Formula & Space group & System & Theory & Heat of solution of O on C's site [eV] & Heat of solution of O on C's site at saturation [eV] & Change of volume by one atom of O on C's site [Å³] \\
\hline
C$_{2}$Hf$_{3}$Zr & R$\bar{3}$m, #166 & dilute limit of O doping & r²SCAN & -5.21 & 0.87 & -3.1 \\
C$_{4}$Ta$_{2}$V$_{3}$ & C2/m, #12 & dilute limit of O doping & r²SCAN & -3.37 & 0.79 & 1.2 \\